{"formula": "NiPt2Se6", "sg": "C2/m", "xc": "r2SCAN with spin–orbit coupling", "remark": "The undoped crystal's own electrons and holes change the coefficient by 10 μV/K or more up to 10²⁰ per cm³ at 300 K, up to 10²⁰ at 600 K and up to 10²¹ at 900 K, and the second set's often at heavier doping and lower temperature too. Those values, of which some even have their sign reversed, hang on the overlap, and on giving electrons and holes the same relaxation time. r2SCAN can close a real gap. HSE06 gives these bands a gap of 0.11 eV", "intrinsic conductivity normalised by the relaxation time τ at 300 K [×10¹⁸ per Ω m s]": 12, "intrinsic conductivity normalised by the relaxation time τ at 600 K [×10¹⁸ per Ω m s]": 18, "intrinsic conductivity normalised by the relaxation time τ at 900 K [×10¹⁸ per Ω m s]": 24}
{"formula": "GaSiS3", "sg": "P-31m, #162", "xc": "r2SCAN with spin–orbit coupling", "intrinsic σ/τ along the a axis at 900 K [×10¹⁸ per Ω m s]": 0.00066, "relaxation-time-normalized electrical conductivity of the undoped crystal parallel to the c axis at 900 K [×10¹⁸ per Ω m s]": 0.00066}